PBEsol ΔSCF on r²SCAN+rVV10 geometries predicts that a surface O atom (bonded to Hf, and to Si of the adsorbate; level with the adsorbate-free surface's top heavy atom) beside the adsorbed product of the step O-SiH2(NHtBu)* + H2O → O-SiH2(OH)* + tBuNH2 (earlier: SiH2(NHtBu)2 binds at O-H and loses NHtBu as tBuNH2) on hydroxylated m-HfO₂(1̄11) with terminal and bridging OH coverages of 2.3 and 2.3 nm⁻² (coverage 0.76 per nm²) (remark: its lab check passed, but had no case like this; the product may have lower forms) has an O 1s binding energy (referenced to the vacuum level of the adsorbate-free surface, calibrated to one measured line) of 535.46 eV and an O 1s chemical shift referenced to the substrate's own O 1s line of 0.11 eV.